{"compound": "Ge–H bond oxidation in Ge(GeH3)2F-H (germanium cluster model) by aqueous H2O2", "system": "microsolvated by 3 additional H2O, c(etchant) = 1 mol/L, oxidation in multiple steps", "method": "r²SCAN-D4/SMD//B3LYP-D4", "remark": "this method missed its lab check; ωB97M-V's barriers for Ge and SiGe are far above those from measured etch rates", "Gibbs energy of activation at 25 °C taken as the largest increase from the reactants or any preceding minimum [kJ mol⁻¹]": 103.5, "log10 of the reaction rate per bond in 1/s from the Eyring equation at 25 °C with 1 M etchant": -5.3}
{"compound": "gas-phase reaction Sr(OiPr)2 → Sr(OiPr) + OiPr", "method": "a collision-limit estimate on ωB97M-V//PBE0-D3(BJ)", "remark": "not checked against measurements", "common logarithm of an upper bound on the high-pressure-limit rate constant in s⁻¹ at 200 °C": -24.7, "common logarithm of an upper bound on the high-pressure-limit rate constant in s⁻¹ at 300 °C": -17.1, "common logarithm of an upper bound on the high-pressure-limit rate constant in s⁻¹ at 400 °C": -11.8}